Computed values

* low-density amorphous InGaZnO4 (5.24 g/cm³), O atom (bonded to 2 In and 2 Zn; 3.39 Å from the defect) at interstitial H (charge -1; as a hydroxyl; nearest metals Zn at 2.5 Å, In at 2.7 Å, In at 2.9 Å, Zn at 3.0 Å and In at 3.4 Å): LAK on r2SCAN geometries (remark: such values missed their lab check; a learned potential made the glass; the structure isn't a minimum in HSE06; it may ionize in a larger cell; metals trap two of the electrons, and in HSE06 such forms are almost never as stable as charge +1; the sign means little, as η is near 1) NQCC C_Q for ¹⁷O -2.59 MHz